Calculated properties

| formula | symmetry | method | result |
|---|---|---|---|
| Nb3SeICl6 | P3m1 | r2SCAN + SOC | SOC-induced valence-band spin splitting 8 meV; valence-band spin-splitting constant 0.09 eV Å; spin-orbit-induced spin splitting in the conduction band 0.00 meV |
| CaFeBN | P4/nmm | r2SCAN + SOC | MCA constant -1.59 MJ/m³; magnetic anisotropy energy (MAE) -0.48 meV per magnetic atom; μ₀M_spin 0.48 T |